Simulation summary

Calculations on strontium copper oxide (Sr₂Cu₃O₅) (Cmmm) with r2SCAN-L yield a DOS near EF (about ±0.4 eV) of 0.269 states/eV per atom.
With DFT-r2SCAN, we obtain for the point defect V_Y⁰ in yttrium aluminum silicide (YAlSi) (I4₁md) (supercell of 30 atoms) an average displacement of first-nearest-neighbor atoms away from the defect site of -0.113 Å and a largest host-atom relaxation distance of 0.368 Å.
Calculations on the point defect V_Pt⁰ (next to 6 Fe and 6 Pt) in intermetallic Fe₄Pt₅ (I4/mmm) (supercell of 27 atoms, under platinum-rich conditions) with DFT-PBEsol yield an E_form of 1.9 eV.
Calculations on Ni substituting for Pd in PdAu7 (Fm-3m) (1 in 4) with HSEsol yield a DOS near EF (about ±0.4 eV) of 0.230 states/eV per atom.